With PET-OMat-S (machine-learned potential), we obtain for Co3NiRu2 (P3m1) an average volume per atom of 12 Å^3/atom.